First-principles data

## SrPd (Cmcm), on the lattice of LaPd
vdW-DF2 results
N(E) within ~0.2 eV of EF: 0.218 states/eV per atom
avg. Fermi velocity vF: 3.751 10⁵ m/s

## delta-titanium hydride, at 6 GPa
r²SCAN results
N(E) within ~0.2 eV of EF: 0.522 states/eV per atom
avg. Fermi velocity vF: 2.057 10⁵ m/s
direction-averaged ωp: 3.095 eV
directionally averaged resistivity–mean free path product: 10.44 10⁻¹⁶ Ω m²

## bcc potassium
PW91 results
N(E) within ~0.2 eV of EF: 0.736 states/eV per atom
avg. Fermi velocity vF: 8.356 10⁵ m/s
direction-averaged ωp: 4.223 eV
directionally averaged resistivity–mean free path product: 21.82 10⁻¹⁶ Ω m²
experiment: plasma energy 3.9 eV

## YNi2 (Fd-3m)
PBEsol results
N(E) within ~0.2 eV of EF: 0.514 states/eV per atom
G_VRH: 52.76 GPa
VRH-averaged elastic modulus E: 139.7 GPa
elastic modulus C11: 185.8 GPa
elastic modulus C12: 105.9 GPa
elastic modulus C44: 63.51 GPa

## TiGe (P63/mmc)
WC results
N(E) within ~0.2 eV of EF: 0.300 states/eV per atom

## TaTiC2 (P4/mmm)
PBEsol results
N(E) within ~0.2 eV of EF: 0.294 states/eV per atom
avg. Fermi velocity vF: 6.894 10⁵ m/s
direction-averaged ωp: 6.289 eV
bare in-plane plasma frequency ωp,ab: 6.292 eV
c-axis unscreened plasma energy: 6.283 eV
directionally averaged resistivity–mean free path product: 9.279 10⁻¹⁶ Ω m²

## TaMo3 (Cmmm)
PBEsol results
N(E) within ~0.2 eV of EF: 0.475 states/eV per atom
avg. Fermi velocity vF: 7.142 10⁵ m/s
G_VRH: 113.0 GPa
VRH-averaged elastic modulus E: 296.4 GPa
VRH Poisson's ratio: 0.312
longitudinal wave velocity of the polycrystalline aggregate: 5.802 km/s

## W2RuAl5 (P4/mmm)
r²SCAN+rVV10 results
N(E) within ~0.2 eV of EF: 0.521 states/eV per atom

## YGa2 (P6/mmm), -0.75% biaxial strain in the (11-20) plane
optB86b-vdW results
remark: doubtful: the average over energy may be far from the value at the Fermi level itself, and can even change the other way
N(E) within ~0.2 eV of EF: 0.413 states/eV per atom

## NbRuPtAl (P4mm)
PBEsol results
N(E) within ~0.2 eV of EF: 0.715 states/eV per atom
avg. Fermi velocity vF: 3.926 10⁵ m/s
G_VRH: 89.53 GPa
VRH-averaged elastic modulus E: 237.4 GPa
elastic modulus C11: 325.8 GPa
elastic modulus C12: 145.4 GPa

## ZnCu2Ge (Fm-3m)
PBEsol results
N(E) within ~0.2 eV of EF: 0.321 states/eV per atom
avg. Fermi velocity vF: 8.648 10⁵ m/s

## cubic rhenium trioxide, at 15 GPa
revPBE results
N(E) within ~0.2 eV of EF: 0.205 states/eV per atom
avg. Fermi velocity vF: 9.133 10⁵ m/s

## cubic antiperovskite MgCNi3, -2.4% biaxial strain in the (001) plane
PW91 results
N(E) within ~0.2 eV of EF: 0.846 states/eV per atom
E_strain: 14.99 meV/atom
⟨σ∥⟩ (tension positive): -9.369 GPa

## CaAuSb (F-43m)
r²SCAN+D3(BJ) results
N(E) within ~0.2 eV of EF: 0.028 states/eV per atom

## TaRu3 (Pm-3m)
vdW-DF2 results
N(E) within ~0.2 eV of EF: 1.104 states/eV per atom
avg. Fermi velocity vF: 4.913 10⁵ m/s

## diyttrium carbide (R-3m), -3% uniaxial strain along [0001]
LDA results
N(E) within ~0.2 eV of EF: 0.987 states/eV per atom
avg. Fermi velocity vF: 2.152 10⁵ m/s